According to DFT-PBE, a (1 0 0) slab of O2SZn3 [Imm2, no. 44] (7.0 Å thick layer) has an ionization potential (IP) of 6.1 eV. According to DFT-PBEsol, a (1 0 0) slab of O4TiZr [I-4m2, no. 119] (3.9 Å thick layer) has an ionization potential (IP) of 7.2 eV. At the DFT (r2SCAN) level, a (11-20) slab of MgS4SeZn4 [R3m, no. 160] (3.9 Å thick layer) shows an ionization potential (IP) of 6.2 eV. According to PBE+D3(BJ), an ultrathin sheet of BiS3Sb [R3m, no. 160] (layer number N = 1) (remark: doubtful) has an ionization potential (IP) of 6.1 eV. According to PBE0@PBE, a (100) film of Ga2Al3As5 (about 8 Å thick ({110} on the underlying cubic axes)) has an ionization potential (IP) of 6.0 eV. At the RPBE level, a (11-20) slab of O3-NaO2Sc [R-3m, no. 166] (7.9 Å thick layer) shows an ionization potential (IP) of 4.0 eV. At the hybrid DFT (HSE06) level, a (0 1 0) slab of As2Ga3P [Imm2, no. 44] (18.0 Å thick layer) shows an ionization potential (IP) of 5.4 eV. According to DFT-PBEsol, a (0 1 0) slab of SeSn3Te2 [C2/m, no. 12] (13.1 Å thick layer) has an ionization potential (IP) of 4.4 eV. According to DFT-PBE, a (11-20) slab of InO3Sc [R3c, no. 161] (5.5 Å thick layer) has an ionization potential (IP) of 6.5 eV. At the hybrid DFT (HSE06) level, a sheet of AuScSSe [P3m1] (2 layers) (remark: doubtful) shows an ionization potential (IP) of 5.5 eV. At the HSE06@PBE level, a (0 0 1) slab of BaCO3 [Pnma, no. 62] (17.7 Å thick layer) shows an ionization potential (IP) of 5.5 eV. At the DFT (r2SCAN) level, the (010) surface of PbZnO2 [P21/m] (12.9 Å film) (remark: doubtful: the cells may differ in a second way, such as a distortion that only some of them made, so their differences needn't come from the stated change) shows an ionization potential (IP) of 5.1 eV. According to HSE06@PBE, a (0 1 0) slab of cotunnite-type CaH2 (5.3 Å thick layer) has an ionization potential (IP) of 5.2 eV. According to HSE06@PBE, the (110) surface of chalcopyrite AgGaS2 [I-42d] (6.1 Å film) has an ionization potential (IP) of 6.8 eV. According to hybrid DFT (HSE06), a (10-10) slab of Al2S3 [R-3c, no. 167] (5.2 Å thick layer) has an ionization potential (IP) of 7.4 eV. At the DFT (LDA) level, a (0001) slab of alpha-quartz GeO2 (7.6 Å thick layer) shows an ionization potential (IP) of 8.5 eV. According to r2SCAN+rVV10, an ultrathin sheet of MoSe3TeW [Pmn2_1, no. 31] (2-layer-thick film) (remark: doubtful) has an ionization potential (IP) of 5.5 eV. According to PBE+D4, a (11-20) slab of Al3As4Ga2Sb [R3m, no. 160] (6.1 Å thick layer) has an ionization potential (IP) of 5.1 eV. According to hybrid DFT (HSE06), a (11-20) slab of ClCuGaP [R3m, no. 160] (7.7 Å thick layer) has an ionization potential (IP) of 6.2 eV. According to PBE0@PBE, a (1 1 0) slab of zincblende GaP (7.7 Å thick layer) has an ionization potential (IP) of 6.1 eV. Measurements on it find an ionisation energy of 5.98 eV (single crystal, (110) face, 1x1 surface). According to DFT-PBE, a (1 1 0) slab of B3 AlSb (11.0 Å thick layer) has an ionization potential (IP) of 4.8 eV. Experimentally, it has an ionisation energy of 5.22 eV (single crystal, (110) face, 2e+17 carriers per cm³, 300 K, p-type, photoemission threshold). At the DFT-PBE level, a (11-20) slab of Pb2SeTe [R-3m, no. 166] (8.8 Å thick layer) shows an ionization potential (IP) of 4.6 eV. According to DFT-PBE, a (11-20) slab of GaInPSb [P3m1, no. 156] (4.2 Å thick layer) has an ionization potential (IP) of 5.2 eV. At the PW91 level, a (1 1 1) slab of vacancy-ordered double perovskite Br6Rb2Sn (6.1 Å thick layer) shows an ionization potential (IP) of 6.3 eV. At the DFT-PBEsol level, a (1 0 0) slab of monoclinic AlGaO3 [C2/m, no. 12] (17.7 Å thick layer) shows an ionization potential (IP) of 7.1 eV. According to PBEsol+D3, a (11-20) slab of wurtzite GaSb (6.5 Å thick layer) has an ionization potential (IP) of 4.9 eV. Experimentally, GaSb (F-43m) has an ionisation energy of 4.8 eV (photoemission threshold). According to DFT (r2SCAN), a (11-20) slab of AlBN2 [P3m1, no. 156] (8.6 Å thick layer) has an ionization potential (IP) of 5.3 eV. According to DFT (LDA), a thin film exposing the (001) face of O2Si (approximately 9 Å thick, with S on the outermost O sites) has an ionization potential (IP) of 7.2 eV. According to r2SCAN+D3(BJ), an ultrathin sheet of CdMoO6Te [P-42_1m, no. 113] (2-layer-thick film) has an ionization potential (IP) of 8.3 eV. At the HSE06@PBE level, the (11-20) surface of HgZnSSe [P3m1] (6.1 Å film) shows an ionization potential (IP) of 6.5 eV. According to hybrid DFT (HSE06), the (100) surface of InGaSb2 [Pmn21] (4.4 Å film) has an ionization potential (IP) of 5.4 eV. At the HSE06@PBE level, an ultrathin sheet of Pt4S7Se (remark: doubtful) shows an ionization potential (IP) of 6.8 eV.